First-principles data

We ran r2SCAN+rVV10 on a shorted capacitor of tetragonal (P4mm) BaTiO3 (001) between Al(001) electrodes (16 cation planes thick, ending in TiO2 below and BaO above, fcc Al strained to fit the film, started as one domain, polarized toward the top interface, polarity named as it started, at the interface that the polarization points toward) (remark: not checked against measurements; the film split into two opposed domains, so its polarization and field are only means; an electrode reconstructed) and found that its areal density of O(film)–Al(electrode) contacts is 6.4 per nm², its length of the shortest contact between oxygen in the film and aluminum in the electrode is 1.78 Å, its ⟨d⟩ of O(film)–Al(electrode) contacts is 1.78 Å, its areal density of Ba(film)–Al(electrode) contacts is 31.8 per nm², its length of the shortest contact between barium in the film and aluminum in the electrode is 3.32 Å and its ⟨d⟩ of Ba(film)–Al(electrode) contacts is 3.57 Å.